According to DFT (r2SCAN), tetragonal NbVGe2Sb2 (space group P4mm, tetragonal) has an average volume per atom of 18.2 Å^3/atom.
According to r2SCAN+rVV10, C10H8Cl4CuN2 (space group P-1) has a first-neighbor distance r(H–C) of 1.08 Å, a first-neighbor distance r(N–C) of 1.33 Å, a first-neighbor distance r(C–Cl) of 1.72 Å, a first-neighbor distance r(N–Cu) of 2.01 Å and a first-neighbor distance r(Cu–Cl) of 2.27 Å.
At the DFT (r2SCAN) level, tetragonal NdRuGe (space group P4/nmm, tetragonal) shows a ħω_p of 3.16 eV, a Fermi velocity vF (rms) of 3.11 ×10⁵ m/s, a ρ·λ of 16.4 ×10⁻¹⁶ Ω m², a smallest intraband plasma frequency of 3.06 eV, a Drude plasma energy (maximum over directions) of 3.35 eV and a best-axis ρλ of 15.9 ×10⁻¹⁶ Ω m².
At the DFT (r2SCAN) level, Ba2AgO2F2 (space group I4/mmm) shows a lightness (L*) of 36, a CIE a* of 24, a b* value of 17 and a chroma (C*ab) of 29.
At the DFT (r2SCAN) level, Dy3Cu4Ge4 (space group Immm) shows a formation energy from the elements of -0.70 eV atom⁻¹.
According to DFT (r2SCAN), cubic YCo3C (space group Pm-3m, cubic) has a formation energy from the elements of -0.03 eV atom⁻¹.
At the DFT (r2SCAN) level, CaBeB14 (space group Imma) shows a formation energy relative to the convex hull of 1 meV per atom, an E_coh of 6.04 eV atom⁻¹ and a crystal density of 2.72 g/cm³.
According to DFT (r2SCAN), orthorhombic Zr2NiN (space group Cmcm, orthorhombic) has a real permittivity ε′ at 633 nm of -2.8 and an imaginary permittivity ε″ at 633 nm of 19.
According to r2SCAN+rVV10, monoclinic CsPaCl5 (space group C2/c, monoclinic) has a net magnetic moment μ of 0.00 μB per atom.
According to DFT (r2SCAN), LaAu4Zn9 (space group I4/mcm) has a nearest-neighbour Zn–Zn distance of 2.53 Å, a first-neighbor distance r(Au–Zn) of 2.57 Å and a first-neighbor distance r(La–Au) of 3.55 Å.
At the DFT (r2SCAN) level, Ga3SiCN3 (space group Pm) shows a shear modulus of 133 GPa, a modulus of elasticity in tension of 328 GPa, a ν of 0.23, a crystal density of 5.48 g/cm³, a bulk modulus of 205 GPa and an A^U of 0.16.
According to DFT (r2SCAN), monoclinic Cu12Mo3O16(SO4)5 (space group Pm, monoclinic) has a net magnetic moment μ of 0.04 μB per atom.
At the DFT (r2SCAN) level, hexagonal BaHfZn4 (space group P6/mmm, hexagonal) shows a mean atoms-in-molecules (AIM) charge on Ba of 1.21 e, a mean atoms-in-molecules (AIM) charge on Hf of 1.42 e and a mean atoms-in-molecules (AIM) charge on Zn of -0.66 e.
At the DFT (r2SCAN) level, monoclinic Sr3Ce2ZrN6 (space group C2/m, monoclinic) shows a per-atom electron population of the occupied N(2p) states of 4.2 and a barycentre of the filled part of the N 2p band referenced to the valence band edge Ev of -1.35 eV.
At the DFT (r2SCAN) level, orthorhombic La2Cu3In (space group Fmmm, orthorhombic) shows a lightness (L*) of 79, a CIE a* of 4, a b* value of 12 and a chroma (C*ab) of 12.
At the DFT (r2SCAN) level, Hf2RuCu (space group P4/mmm) (remark: metallic, and in good metals electrons carry most of the heat) shows an electronic thermal conductivity at room temperature from the Wiedemann–Franz law (PBEsol) of 22 W/m·K, a B/G of 2.42, a vl of 4.49 km/s, a shear wave velocity of 2.32 km/s, a mean sound speed of 2.60 km/s, a Debye temperature of 302 K and a minimal lattice thermal conductivity (k_min) of 0.77 W/m·K.